DFT results

r2SCAN+D3(BJ) gives a two-dimensional (2D) nanosheet of FeTaTe2 in P3m1 (3L) an energy of cleavage of 0.4 J/m².
DFT (PBEsol) predicts that Al4CuCoRu2 (110) in P4mm (t_film = 6.3 Å) has a γ_surf of 2.1 J/m².
HSE06 hybrid DFT gives an iron-for-vanadium substitution (10-fold site) in V3SrO7 in Pmmn (1 of 12 replaced) a computed E_gap (HOMO-LUMO) of 2.041 eV, a net spin magnetization integrated over the cell of 15 Bohr magnetons and a largest on-site spin moment of 3.721 Bohr magnetons.
DFT (PBEsol) gives a neutral nickel vacancy defect in W2NiCoP4 in P-3m1 (32-site supercell, all Δμ = 0 relative to the elemental phases) an E_f of 1.3 eV.